| Compound | Symmetry | Case | Method | Remark | Result |
|---|---|---|---|---|---|
| single Ru adatom on the Cu_0.75Zr_0.25 top layer of Cu(100) | - | - | r²SCAN+rVV10 | this method missed its lab check on metal adatoms; a lower site may have been missed; the adatom is metastable, as it's lower once it enters or rearranges the surface; probably depends on the cell's size; the added element's arrangement is assumed | adatom binding energy relative to the free atom (negative = bound) -5.495 eV |
| amorphous 4:1:1 indium-gallium-zinc oxide | - | In atom (bonded to 5 O at 2.08 to 2.21 Å), melt-quench model no. 2, without defects | r²SCAN | such values missed their lab check, which had only other elements; a learned potential made the glass; the sign means little, as η is near 1 | C_Q (e²qQ/h) of ¹¹⁵In 189 MHz; asymmetry ηQ of the quadrupole coupling tensor 0.97 |
| cubic PdBe5 | #216 | after r2SCAN structural relaxation | HSE06 + Boltzmann transport with a constant relaxation time | the same calculation in r2SCAN missed its lab check on Hall coefficients for a constant mean free path | ordinary low-field Hall coefficient RH at 295 K (negative for electrons) 20.7 ×10⁻¹⁰ m³/C |
| gaseous tBu | - | name: tert-butyl radical | B2GP-PLYP-D3(BJ)//ωB97X-D3(BJ) | not checked against measurements; the ion is at best metastable | VDE (anion) 0.32 eV |
| tricarbonyl(1,3-cyclohexadiene)ruthenium adsorbed on amorphous SiO2 with 4.1 F per nm² | - | coverage 0.69 per nm², intact | ωB97M-V//r²SCAN+rVV10 | not checked against measurements; one small patch, and a learned potential made the glass; the surface is metastable, as it has a lower form | adsorption energy E_ads (negative = exothermic) -0.81 eV |
| MgO | Fm-3m | Pt on Mg's site, in its lowest form at each charge | r²SCAN | the supercell may bias an open shell's anisotropy; not checked against measurements | minimum dE_f/dε over defect orientations for biaxial tensile strain in the (001) plane, q = +1, EF at the VBM -124 meV/%; largest (most positive) strain derivative of the formation energy among defect orientations, (001) biaxial tension, charge state +1, Fermi level at the valence band maximum 8 meV/%; minimum ∂E_form/∂ε over orientations, uniaxial tension along [110] with lateral relaxation, charge state +1, Fermi level at Ev -59 meV/%; upper limit over orientations of the formation energy vs. tensile strain slope, uniaxial stress along [110], charge +1, Fermi energy at the valence band edge 4 meV/% |
| zinc-blende GaSb | F-43m | Ta on Ga's site | DD-RSH-CAM | an unsure finite-size correction; spin-orbit coupling matters here, and is left out; less sure for a partly filled d or f shell; a charge may not be stable | transition level ε(0/4−) measured from the VBM 1.01 eV; transition level ε(0/4−) measured down from the CBM 0.01 eV |
| β-gallium oxide | - | Li_i, net charge +1 e | HSE06 | - | distance between Li and its nearest Ga neighbour 2.30 angstrom; radial force constant of the shortest Li–Ga pair 4.7 eV/Å²; Li–Ga distance to the 2nd nearest Ga atom 2.38 angstrom; Li–Ga stretching force constant for the 2nd nearest Ga atom 4.0 eV/Å² |
| the reaction Ti(C2H5)I3* + H* → TiI3* + C2H6* on Al-terminated γ-TiAl(110) | - | - | rev-vdW-DF2 | this method missed its lab check; a much lower path may exist | transition-state energy relative to the separately adsorbed reactants 1.45 eV |
| alpha-tellurium dioxide | #92 | Zn_i | r²SCAN with HSE06 band edges | a lower state may be missing; the host's gap may be too narrow; the carriers probably lie mostly on the host's atoms | transition level ε(2+/0) measured from the VBM 2.61 eV; transition level ε(2+/0) measured down from the CBM 1.55 eV |
| gas-phase reaction GaMe3(SMe2) → GaMe3 + Me2S | - | - | CCSD(T)//PBE0-D3(BJ) | - | BDE_298 56.6 kJ mol⁻¹ |
| clean NiAl(110) | - | Si atom (bonded to 4 I) of intact adsorbed SiI4, adsorbate coverage of 1.08 per nm² | PBEsol ΔSCF on r²SCAN+rVV10 geometries | its lab check passed, but had no case like this; at best metastable, as a reacted form is lower; a charge-transfer final state, so the main line may lie higher | Si 2p3/2 BE (vs. EF, one-point calibration to experiment) 101.26 eV |
| the gas-phase dissociative ionization e⁻ + CoCl(NH2) → CoCl + NH2⁺ + 2 e⁻ | - | - | CCSD(T)//ωB97X-D3(BJ) | not checked against measurements; spin-contaminated | 0 K thermochemical threshold energy 14.74 eV |
| reaction Ti(N(CH3)2)4* + H* → Ti(N(CH3)2)3* + HN(CH3)2* on Si-terminated C54-TiSi2(111) | - | - | harmonic transition-state theory on RPBE//rev-vdW-DF2 | a lower path, on which other bonds change too, may exist; the barrier may be far too high, as the path may not begin at the reactant's lowest pose; only an estimate, as no saddle converged | log10 of the forward rate coefficient in s⁻¹ per surface site at 200 °C, for unit coverages of the reactants 7.4; log10 of the forward rate coefficient in s⁻¹ per surface site at 300 °C, for unit coverages of the reactants 8.8; log10 of the forward rate coefficient in s⁻¹ per surface site at 400 °C, for unit coverages of the reactants 9.8; lg(k_rev/s⁻¹) at 300 °C, site-normalised, unit coverages 5.1 |
| zinc-blende boron arsenide | - | Zn_i, net charge +2 e | PBEsol (partly with r²SCAN force constants) + T-matrix | not checked against measurements | phonon-scattering resonance frequency f_res 3.5 THz |
| 4H-silicon carbide | #186 | Mn_Si, 4H crystal, hexagonal (h) silicon lattice site, Q = 0, electron spin 3/2, roughly C3v defect geometry | PBEsol on HSE06 geometries | may be spin-contaminated | spin population summed over all C atoms 0.00 electrons; spin population summed over all Mn atoms 2.75 electrons; spin population summed over all Si atoms 0.26 electrons |